Q: What does r²SCAN give for Fe2VCSn in #123 (remark: not the ground state)?
A: The density of states within about 0.2 eV of the Fermi level is 0.695 states/eV per atom, the spin polarisation near the Fermi level is -63.28 %, the shear modulus (Hill average) is 84.12 GPa, the Young's modulus (Hill average) is 214.7 GPa, the elastic constant C11 is 310.7 GPa and the elastic constant C12 is 109.2 GPa.

Q: What does rVV10 give for PdNb2S6 in #12 (+2.4% biaxial strain in the (010) plane, other dimensions held)?
A: The density of states within about 0.2 eV of the Fermi level is 0.178 states/eV per atom, the energy relative to the unstrained cell is 8.180 meV/atom and the mean in-plane stress, positive in tension is 2.550 GPa.